Simulation summary

Within r2SCAN meta-GGA, Mn at infinite dilution in Zr₆Ga₂C (P2₁/c, no. 14) is found to have a solution energy of Mn relative to its pure element of 0.16 eV, a ΔH_sol(Mn) at saturation of 0.42 eV and a relaxation volume of the Mn solute of -1.0 Å^3.

Within r2SCAN meta-GGA, a dilute Mn solute in HfZr2N (Cmc21) is found to have a solution energy of Mn relative to its pure element of 0.86 eV, a ΔH_sol(Mn) at saturation of 1.12 eV and a relaxation volume of the Mn solute of -5.5 Å^3.

Mn at infinite dilution in ScZr₃N (Pm-3m, no. 221) was studied in r2SCAN meta-GGA, where its solution energy of Mn relative to its pure element equals -0.19 eV, its ΔH_sol(Mn) at saturation equals 0.07 eV and its relaxation volume of the Mn solute equals -5.7 Å^3.

Within r2SCAN meta-GGA, Mn at infinite dilution in Hf₃InN (Cmcm, no. 63) is found to have a solution energy of Mn relative to its pure element of 0.00 eV, a ΔH_sol(Mn) at saturation of 0.23 eV and a relaxation volume of the Mn solute of -4.8 Å^3.

Within DFT (PBEsol), Mn at infinite dilution in Ti₂TaC₂ (C2/c, no. 15) is found to have a solution energy of Mn relative to its pure element of 1.03 eV, a ΔH_sol(Mn) at saturation of 1.28 eV and a relaxation volume of the Mn solute of -5.4 Å^3.

Within r2SCAN meta-GGA, Mn at infinite dilution in Zr₂TiN (Immm, no. 71) is found to have a solution energy of Mn relative to its pure element of 0.88 eV, a ΔH_sol(Mn) at saturation of 1.14 eV and a relaxation volume of the Mn solute of -3.3 Å^3.

Mn at infinite dilution in ScHf₄N₅ (R-3m, no. 166) was studied in r2SCAN meta-GGA, where its solution energy of Mn relative to its pure element equals -0.11 eV, its ΔH_sol(Mn) at saturation equals -0.11 eV and its relaxation volume of the Mn solute equals -1.2 Å^3.

Within DFT (PBEsol), Mn at infinite dilution in Ru₅Rh (Cm, no. 8) is found to have a solution energy of Mn relative to its pure element of -0.01 eV, a ΔH_sol(Mn) at saturation of 0.34 eV and a relaxation volume of the Mn solute of -2.8 Å^3.